Computed values

Crystal, Space group, Case, Method, Result
TbKS2(11-20) surface, R-3m, 8.0 Å thick film, DFT-PBEsol, electron affinity 3.5 eV
NiPt2Ti3Ge3, P3m1, "neutral vacant Ge site (next to 4 Pt), supercell of 36 atoms", DFT-HSE06, calculated widest gap near the Fermi level 0.203 eV; calculated gap between filled and empty levels 0.000 eV